LAK on r²SCAN geometries gives an In atom (bonded to 6 O at 2.05 to 2.43 Å) in amorphous In-Zn mixed oxide with a molar In-to-Zn ratio of 1:3 (no defects, quench #6) (remark: such values missed their lab check, which had only other elements; a learned potential made the glass; the sign means little, as η is near 1) a quadrupole coupling C_Q of ¹¹⁵In of -205 MHz.

LAK on r²SCAN geometries predicts that an In atom (bonded to 5 O; 3.72 Å from the defect) at an O vacancy (charge +2; the missing O was bonded to 1 In and 2 Ga; nearest metals Ga at 2.1 Å, Ga at 2.2 Å, In at 2.3 Å, Ga at 3.2 Å and In at 3.5 Å) in amorphous In-Ga oxide (In:Ga = 2:1) (remark: such values missed their lab check, which had only other elements; a learned potential made the glass) has a quadrupole coupling C_Q of ¹¹⁵In of -217 MHz.

r2SCAN gives an In atom (bonded to 5 O and 1 H; to 6 O without the defect; 2.23 Å from the defect) at an O vacancy holding one H (charge +1; as H on metal; the missing O was bonded to 2 In, 1 Ga and 1 Zn; nearest metals Ga at 2.1 Å, In at 2.2 Å, Zn at 2.3 Å, In at 2.9 Å and Ga at 3.5 Å) in amorphous In-Ga-Zn oxide (In:Ga:Zn = 2:3:1) (remark: such values missed their lab check, which had only other elements; a learned potential made the glass; the sign means little, as η is near 1) a quadrupole coupling C_Q of ¹¹⁵In of -221 MHz and a field-gradient asymmetry η of 0.95.

r2SCAN gives an In atom (bonded to 6 O; 2.95 Å from the defect) at interstitial H (charge -1; as a hydroxyl; nearest metals In at 2.2 Å, In at 2.5 Å, Zn at 2.5 Å, In at 2.9 Å and Zn at 3.2 Å) in amorphous In-Zn mixed oxide with a molar In-to-Zn ratio of 2:1 (remark: such values missed their lab check, which had only other elements; a learned potential made the glass; it may ionize in a larger cell; metals trap two of the electrons, and in HSE06 such forms are almost never as stable as charge +1) a quadrupole coupling C_Q of ¹¹⁵In of -220 MHz and a field-gradient asymmetry η of 0.15.

LAK on r²SCAN geometries predicts that an In atom (bonded to 6 O; 2.73 Å from the defect) at interstitial H (charge +1; as a hydroxyl; nearest metals Zn at 2.5 Å, In at 2.6 Å, In at 2.7 Å, In at 2.9 Å and In at 3.1 Å) in amorphous In-Zn mixed oxide with a molar In-to-Zn ratio of 5:1 (remark: such values missed their lab check, which had only other elements; a learned potential made the glass) has a quadrupole coupling C_Q of ¹¹⁵In of 351 MHz.

LAK on r²SCAN geometries predicts that an In atom (bonded to 6 O at 2.11 to 2.43 Å) in amorphous In-Ga oxide (In:Ga = 1:5) (defect-free, quenched sample 6) (remark: such values missed their lab check, which had only other elements; a learned potential made the glass) has a quadrupole coupling C_Q of ¹¹⁵In of -152 MHz.

r²SCAN with semicore states gives an In atom (bonded to 5 O at 2.03 to 2.18 Å) in amorphous In-Zn mixed oxide with a molar In-to-Zn ratio of 1:1 (no defects, quench #5) (remark: such values missed their lab check, which had only other elements; a learned potential made the glass) a quadrupole coupling C_Q of ¹¹⁵In of -176 MHz.

r²SCAN with semicore states gives an In atom (bonded to 6 O at 2.08 to 2.40 Å) in amorphous In-Ga-Zn-O (In:Ga:Zn = 3:2:1) (no defects, quench #7) (remark: such values missed their lab check, which had only other elements; a learned potential made the glass) a quadrupole coupling C_Q of ¹¹⁵In of -250 MHz.

HSE06 on r²SCAN geometries gives an In atom (bonded to 5 O; 2.73 Å from the defect) at an O vacancy holding two H (charge +2; as one H on metal and a hydroxyl; the missing O was bonded to 2 In and 2 Zn; nearest metals In at 1.9 Å, Zn at 2.1 Å, Zn at 2.2 Å, In at 2.6 Å and Zn at 3.7 Å) in amorphous In-Ga-Zn-O (In:Ga:Zn = 5:1:3) (remark: such values missed their lab check, which had only other elements; a learned potential made the glass) a quadrupole coupling C_Q of ¹¹⁵In of -190 MHz.

r2SCAN predicts that an In atom (bonded to 4 O and 1 H; to 5 O without the defect; 2.07 Å from the defect) at interstitial H (charge -1; as H on metal; nearest metals Ga at 1.6 Å, In at 2.1 Å, In at 2.9 Å, Zn at 3.4 Å and Ga at 3.7 Å) in amorphous In-Ga-Zn-O (In:Ga:Zn = 2:1:3) (remark: such values missed their lab check, which had only other elements; a learned potential made the glass; usually not the lowest form at this charge; includes a lasting rearrangement of the glass; the sign means little, as η is near 1) has a quadrupole coupling C_Q of ¹¹⁵In of 166 MHz and a field-gradient asymmetry η of 0.99.

HSE06 on r²SCAN geometries gives an In atom (bonded to 6 O; 3.51 Å from the defect) at an O vacancy (charge +2; the missing O was bonded to 3 In; nearest metals In at 2.7 Å, In at 2.7 Å, Ga at 2.8 Å, In at 2.9 Å and In at 3.2 Å) in amorphous In-Ga mixed oxide with a molar In-to-Ga ratio of 1:1 (remark: such values missed their lab check, which had only other elements; a learned potential made the glass) a quadrupole coupling C_Q of ¹¹⁵In of 267 MHz.

HSE06 on r²SCAN geometries predicts that an In atom (bonded to 6 O; 3.42 Å from the defect) at an O vacancy with one H 2.2 Å away (charge -1; as H on metal; the missing O was bonded to 2 Ga and 1 Zn; the metals nearest to the vacant site are Ga at 1.6 Å, Ga at 1.6 Å, Zn at 2.1 Å, Ga at 3.2 Å and Zn at 3.4 Å) in a-InGaZnO4 cooled at a rate of 3 × 10¹² K/s (remark: such values missed their lab check, which had only other elements; a learned potential made the glass; metals trap two of the electrons, and in HSE06 such forms are almost never as stable as charge +1) has a quadrupole coupling C_Q of ¹¹⁵In of -112 MHz.

LAK on r²SCAN geometries gives an In atom (bonded to 6 O; 3.28 Å from the defect) at interstitial H (charge +1; as a hydroxyl; nearest metals Zn at 2.4 Å, In at 2.6 Å, In at 2.7 Å, Zn at 2.9 Å and Zn at 3.0 Å) in amorphous In-Ga-Zn-O (In:Ga:Zn = 1:1:2) (remark: such values missed their lab check, which had only other elements; a learned potential made the glass) a quadrupole coupling C_Q of ¹¹⁵In of -162 MHz.

LAK on r²SCAN geometries gives an In atom (bonded to 5 O; 3.10 Å from the defect) at interstitial H (charge -1; as a hydroxyl; nearest metals Ga at 2.4 Å, Ga at 2.5 Å, Ga at 2.6 Å, Ga at 3.0 Å and In at 3.1 Å) in amorphous In-Ga-Zn oxide (In:Ga:Zn = 1:4:1) (remark: such values missed their lab check, which had only other elements; a learned potential made the glass; metals trap two of the electrons, and in HSE06 such forms are almost never as stable as charge +1; the sign means little, as η is near 1) a quadrupole coupling C_Q of ¹¹⁵In of -129 MHz.

r2SCAN predicts that an In atom (bonded to 6 O; 3.77 Å from the defect) at interstitial H (charge -1; as H on metal; nearest metals Zn at 1.7 Å, In at 1.8 Å, Zn at 2.8 Å, Ga at 3.1 Å and In at 3.2 Å) in amorphous In-Ga-Zn oxide (In:Ga:Zn = 3:1:1) (remark: such values missed their lab check, which had only other elements; a learned potential made the glass; usually not the lowest form at this charge) has a quadrupole coupling C_Q of ¹¹⁵In of -124 MHz and a field-gradient asymmetry η of 0.76.

HSE06 on r²SCAN geometries predicts that an In atom (bonded to 5 O; 3.44 Å from the defect) at an O vacancy holding two H (charge +2; as one H on metal and a hydroxyl; the missing O was bonded to 4 Zn; nearest metals Zn at 1.9 Å, Zn at 1.9 Å, Zn at 2.0 Å, Zn at 2.0 Å and Ga at 3.6 Å) in amorphous In-Ga-Zn-O (In:Ga:Zn = 5:1:6) (remark: such values missed their lab check, which had only other elements; a learned potential made the glass; the sign means little, as η is near 1) has a quadrupole coupling C_Q of ¹¹⁵In of -139 MHz.